Simulation summary

With DFT (PBEsol), we obtain for orthorhombic Co3 Fe1 Ni4 (space group Immm) (+1.6% biaxial strain in the (100) plane) a density of states within about 0.2 eV of the Fermi energy of 1.096 states/eV per atom, a spin polarization near the Fermi level of -68.42 %, a highest spin magnetic moment among all atomic sites of 2.582 μB, a strain energy E_s of 4.043 meV atom⁻¹ and an average in-plane stress (σ_xx + σ_yy)/2 (tensile > 0) of 3.818 GPa.

With r2SCAN meta-GGA, we obtain for tetragonal Ba2 Cd1 Pb7 (space group P-4m2) a density of states within about 0.2 eV of the Fermi energy of 0.462 states/eV per atom.